We ran PBEsol on Ti3Re8Al (#156) (same cell size and shape as Ti3Mn8Al) and found that its D(E) averaged from about 0.4 eV below to about 0.4 eV above E_F is 0.669 states/eV per atom.
When Ba2MnNbO6 (#225) (ferromagnetic configuration) is calculated with AM05+SOC, the total magnetic moment per atom is 0.40 μB/atom.
When Sr4Zr3O10 (#139) ([100] axis strained uniaxially by +3%) is calculated with PBEsol, the hole effective mass m_h* harmonically averaged over directions is 1.504 m₀, the E_strained − E_unstrained is 9.905 meV per atom and the uniaxial stress (tension positive) is 7.135 GPa.
We ran mBEEF on theta-alumina (remark: doubtful: the differences between the cells may be largely numerical noise or rounding) and found that its CBM effective mass is 0.40 m₀.
We ran PBEsol on W2Pt4Ni3 (C2/m) and found that its formation energy from the elements is -0.29 eV per atom.
We ran PBEsol on BaCaSeTe (#160) and found that its hole effective mass m_h* harmonically averaged over directions is 0.405 m₀.
We ran PET-OMat-S (machine-learned potential) on L12 Au3Cu ((110) plane strained biaxially by -2%) and found that its E_strained − E_unstrained is 4.958 meV per atom and its average in-plane stress (σ_xx + σ_yy)/2 (tensile > 0) is -2.363 GPa.
We ran PET-OMat-S (machine-learned potential) on Fe3Pt (#10) and found that its incompressibility is 168 GPa.